Simulation summary

N_O-F complex near the a-SiO2/a-InGaZnO4 interface, depth in a-InGaZnO4 = 6.5 Å, relative to interface 1 | DFT-r2SCAN (remark: one site in one model; a metastable level in HSE06; the glass itself may hold the carrier; its depth differs with its charge; the same calculation in HSE06 missed its lab check) | (-1/-2) charge transition level above the VBM of amorphous InGaZnO4 0.74 eV
substitutional zinc (Zn_Al) near the interface in an amorphous Al2O3-on-InGaZnO4 stack, both layers amorphous, distance to interface 1 = 0.9 Å, in a-Al2O3, O coordination number 4 | HISS (remark: one site in one model; a metastable level in HSE06; includes a wider rearrangement of the stack; involves a charge at which the stack's own anions bond to each other; not converged with the cell's size; the same calculation in HSE06 missed its lab check) | (+1/0) charge transition level above the VBM of amorphous InGaZnO4 1.98 eV
missing O atom with 2 F atoms added, near the boundary of amorphous HfO2 on amorphous InGaZnO4, depth in a-InGaZnO4 = 2.0 Å, relative to interface 2 | HISS (remark: one site in one model; a metastable level in HSE06; the same calculation in HSE06 missed its lab check) | (+1/0) charge transition level above the VBM of amorphous InGaZnO4 2.20 eV